DFT results

r²SCAN run on amorphous In-Ga-Zn-O (In:Ga:Zn = 2:2:1), O atom (bonded to 1 In, 2 Ga and 1 Zn; 3.31 Å from the defect) at interstitial H (charge -1; as H on metal; nearest metals Ga at 1.7 Å, Zn at 1.7 Å, In at 3.0 Å, Ga at 3.0 Å and In at 3.2 Å) (remark: not checked against measurements; a learned potential made the glass; usually not the lowest form at this charge; includes a lasting rearrangement of the glass; without the cell's charged background, about 0.2 eV higher per unit of positive charge; with the core hole its sign may differ) finished: initial-state oxygen 1s core-electron binding energy minus its mean value in the film without defects = 0.22 eV, initial-state O 1s core-level binding energy shift relative to the same atom in the defect-free structure = 0.00 eV
ωB97X-D3(BJ) run on gaseous Ti(CH3N(CH3)NH)F3 finished: magnitude of the dipole moment = 5.63 D
PBE0-D3(BJ)//ωB97X-D3(BJ) run on gas-phase dissociative ionization e⁻ + BH2(NMe3) → BH2⁺ + NMe3 + 2 e⁻ (remark: not checked against measurements) finished: minimum energy thermochemically required for the reaction at 0 K = 10.17 eV
RPBE on r2SCAN geometries run on Ti (#194), Mg on Ti's site at the I2 stacking fault on (0001) (remark: not checked against measurements) finished: ΔE_seg (site adjacent to the fault plane, nearest position, negative = segregation favored) = -0.183 eV
ωB97M-V//PBE0-D3(BJ) run on gas-phase reaction TiH(NMe2)3 → TiH(NMe2)2 + NMe2 (remark: not checked against measurements; unsure, as CCSD(T) disagrees) finished: reaction enthalpy for bond cleavage at 298 K = 329.3 kJ/mol, Gibbs free energy change of the reaction at 298 K and 1 bar = 269 kJ/mol, Gibbs free energy change of the reaction at 500 K and 1 bar = 228 kJ/mol, Gibbs free energy change of the reaction at 700 K and 1 bar = 188 kJ/mol
RPBE run on W4/Al(111), most stable cluster geometry obtained, surface reaction not included (remark: the same calculation in r2SCAN+rVV10 missed its lab check; rests on an intact structure that is metastable against reacting with the surface) finished: −E_form per atom of the adsorbed cluster, relative to isolated adatoms (positive = stable) = 1.76 eV, energy to remove one atom from the cluster as an isolated adatom = 2.16 eV, E/atom above the bulk metal = 2.28 eV, average energy per atom needed to remove all atoms of the cluster from the surface to vacuum as free atoms = 5.38 eV
optB88-vdW//rev-vdW-DF2 run on (CH3)2NNH2 adsorbed on the Cu(111) surface (remark: the same calculation in rev-vdW-DF2 missed its lab check) finished: adsorption energy, with more negative values meaning stronger binding = -0.96 eV, ΔE_f (vs. CH4(g), NH3(g), H2(g)) = 2.42 eV
r2SCAN+rVV10 run on (100) silicon with a 2×1 dimer reconstruction and every dimer atom singly H-terminated, etch step (*Si)SiH3 → *SiH + SiH2(g) (SiH2 leaving; once the site has reacted with 2 H2), simulation cell of 1.18 nm² (remark: its k-points omit Γ, so the gap may be too wide) finished: highest occupied level of the slab relative to the vacuum level before reaction = -5.30 eV, lowest unoccupied orbital energy of the initial slab on the absolute vacuum scale = -3.49 eV
HSE run on diamond-cubic Ge (Fd-3m), vacancy of Ge next to interstitial F, at the measured lattice, charge -2, spin 1/2, about C1 symmetry, nucleus: Ge with 4 Ge at 2.46 to 2.54 Å, 5.61 Å from the atom with the most spin (remark: probably depends on the cell's size; sensitive to the k-mesh; the isotropic part lacks core polarization) finished: isotropic ⁷³Ge hyperfine constant = -32.0 MHz, ⁷³Ge dipolar hyperfine constant T (A∥ = a_iso + 2T) = -2.98 MHz
r²SCAN run on Ga2O3 in the amorphous state, Ga atom (neighbours O at 1.83, 1.89, 1.93, 2.02 and 2.07 Å; nearest metal Ga at 2.90 Å; 5.22 Å from the defect) at an O vacancy (charge +1; the missing O was bonded to 3 Ga; nearest metals Ga at 1.9 Å, Ga at 2.3 Å, Ga at 2.5 Å, Ga at 2.7 Å and Ga at 2.9 Å) (remark: not checked against measurements; a learned potential made the glass; the structure isn't a minimum in HSE06; this method's Ga and In couplings were 30 to 70% too small in two measured radicals; the isotropic part lacks core polarization; this form is never the stable one in HSE06) finished: Ga-69 isotropic HFCC = 54.7 MHz, principal value of A(⁶⁹Ga) with the smallest magnitude = 53.7 MHz, ⁶⁹Ga hyperfine tensor eigenvalue of second-largest magnitude = 53.9 MHz, gallium-69 principal hyperfine parameter A of largest magnitude = 56.6 MHz
harmonic transition-state theory on RPBE//rev-vdW-DF2 run on the reaction SiCl2I* → SiCl2* + I* on Si-terminated C54-TiSi2(111) finished: log10 of the forward rate constant in s⁻¹ at 200 °C = 12.0, log10 of the forward rate constant in s⁻¹ at 300 °C = 12.1, log10 of the forward rate constant in s⁻¹ at 400 °C = 12.2, lg(k_rev/s⁻¹) at 300 °C, site-normalised, unit coverages = 10.4
ωB97M-V//r2SCAN+rVV10 run on α-quartz SiO2(0001) with 9.7 geminal silanols per nm², etch step (*O)2SiF2 + HF(g) + HF(g) → (*O)SiF3 + *OH + HF(g) (HF breaking the Si-O back bond, with a second HF as the proton's relay), 1.44 nm² cell (remark: not checked against measurements; a better way to the gas may need less) finished: energy change on desorption of the gaseous product = 0.35 eV
ωB97M-V//ωB97X-D3(BJ) run on the gas-phase dissociative ionization e⁻ + TaMeCl3 → TaCl3 + CH3⁺ + 2 e⁻ (remark: not checked against measurements; a ground state's spin is unsure; spin-contaminated) finished: minimum energy thermochemically required for the reaction at 0 K = 12.53 eV
scalar-relativistic r2SCAN run on isolated neutral He–Te atom pair, lowest state found, a positive value means Te is the positive end of the dipole finished: μ(R = 0.35 Å) = -0.18 D, μ(R = 0.4 Å) = -0.24 D, μ(R = 0.45 Å) = -0.38 D, μ(R = 0.5 Å) = -0.61 D, μ(R = 0.6 Å) = -1.18 D, μ(R = 0.7 Å) = -1.47 D
HSE06+rVV10 on r2SCAN+rVV10 geometries run on one Mo adatom on freestanding perfect 1H-MoS2 monolayer with the in-plane lattice expanded by 6% biaxially (remark: not checked against measurements; may not be converged; assumes that the spin changes freely) finished: barrier to cross the sheet from its most stable binding site = 2.02 eV
r2SCAN-D4//ωB97X-D3(BJ) run on gas-phase dissociative ionization e⁻ + MoCl4(OMe) → MoCl3(OMe) + Cl⁺ + 2 e⁻ (remark: not checked against measurements) finished: minimum energy thermochemically required for the reaction at 0 K = 15.63 eV